DFT results

| compound | symmetry | system | theory | remark | result |
|---|---|---|---|---|---|
| orthorhombic ScZrGa4 | Imm2, no. 44 | (010) surface, film thickness 9.8 Å | PBEsol | - | work function 4.3 eV |
| hexagonal Sc4GaN3 | P6_3/mmc, no. 194 | S replacing N (S_{N}) (site 1 of 2), 16.7% S doping | HSE06 | - | density of states within about 0.4 eV of the Fermi level 0.242 states/eV per atom |
| tetragonal RuPt2CuAl8 | P422, no. 89 | neutral Pt vacancy (V_{Pt}) (next to 8 Al and 2 Cu), supercell of 24 atoms | LAK | - | density of states within about 0.4 eV of the Fermi level 0.393 states/eV per atom |
| monoclinic TiMnO4 | P2/c, no. 13 | neutral Mn vacancy (V_{Mn}), supercell size: 24 atoms, reference: pure elements | BEEF-vdW | not the ground state; doubtful: it includes the strain energy of another functional's geometry | formation energy 8.4 eV |
| tetragonal CaMg5La2 | I4/mmm, no. 139 | (100) surface, film thickness 12.4 Å | r2SCAN | - | work function 3.1 eV |
| orthorhombic Cs2Ni3S4 | Fmmm, no. 69 | - | PET-OMat-S (machine-learned potential) | - | volume 25 Å³/atom |
| rhombohedral CrZrCN | R3m, no. 160 | - | PET-OMat-S (machine-learned potential) | not the ground state | elastic constant C44 135.4 GPa; Poisson's ratio (Hill average) 0.258; longitudinal speed of sound in a polycrystal 7.939 km/s; transverse speed of sound in a polycrystal 4.534 km/s; elastic Debye temperature 679.1 K |
| tetragonal BaV2P2 | I4/mmm, no. 139 | - | HSE06 | - | density of states within about 0.4 eV of the Fermi level 0.457 states/eV per atom |
| CsSrCl3 | P4/mbm | Br substituting for Cl (2-fold site), 1 in 18 | r2SCAN | - | calculated widest gap near the Fermi level 5.786 eV; calculated gap between filled and empty levels 5.786 eV |
| weissbergite (TlSbS2) | - | (001) surface, film thickness 11.2 Å | LDA | - | ionization energy 5.3 eV |
| Hf2FePtSb2 | I-42d | (110) surface, 8.8 Å film | PBEsol | - | mean distance to the nearest neighbour 2.553 Å; distance between the film's outermost nuclei 7.063 Å; shortest distance between two atoms 2.435 Å |
| monoclinic Ti8Nb2CrSb5 | C2, no. 5 | Sn replacing Sb (Sn_{Sb}) (next to 2 Nb and 8 Ti), 1 in every 10 substituted | PBEsol | - | substitution energy 0.5 eV |